ωB97M-V/SMD//B3LYP-D4 with no outer waters run on aqueous conversion of [Hf(C9H6NO)(OH)(H2O)5]²⁺ (dodecahedral, singlet, ligand bound by 1 phenolic O and 1 ring N) to [Hf(C9H7NO)(OH)2(H2O)4]²⁺ (capped trigonal prismatic, singlet, ligand bound by 1 phenolic O, protonated at ring N), balanced by liquid water; ligand, in any protonation state: 8-hydroxyquinolinate (remark: not checked against measurements) finished: ΔG° at 25 °C = 4.5 kJ/mol
PBE0-D3(BJ)/SMD//B3LYP-D4 with no outer waters run on aqueous conversion of [Hf(C9H6NO)(OH)3(H2O)] (distorted octahedral, singlet, ligand bound by 1 phenolic O and 1 ring N) to [Hf(C9H7NO)(OH)4(H2O)] (octahedral, singlet, ligand bound by 1 phenolic O, protonated at ring N), balanced by liquid water; ligand, in any protonation state: 8-hydroxyquinolinate (remark: not checked against measurements) finished: ΔG° at 25 °C = 24.3 kJ/mol
ωB97M-V/SMD//B3LYP-D4 with no outer waters run on aqueous conversion of [Co(C6H6NO6)(H2O)2]⁻ (distorted octahedral, quartet, ligand bound by 1 amine N and 3 carboxyl O) to [Co(C6H6NO6)(H2O)3]⁻ (capped octahedral, quartet, ligand bound by 1 amine N and 3 carboxyl O), balanced by liquid water; ligand, in any protonation state: nitrilotriacetate (remark: not checked against measurements) finished: ΔG° at 25 °C = 11.0 kJ/mol
PBE0-D3(BJ)/SMD//B3LYP-D4 with no outer waters run on aqueous conversion of [Cu(C2H4NO2)3]⁻ (distorted square pyramidal, doublet, ligand bound by 3 amine N and 2 carboxyl O) to [Cu(C2H4NO2)3(H2O)]⁻ (square pyramidal, doublet, ligand bound by 3 amine N and 1 carboxyl O), balanced by liquid water; ligand, in any protonation state: glycinate (remark: not checked against measurements) finished: ΔG° at 25 °C = 17.3 kJ/mol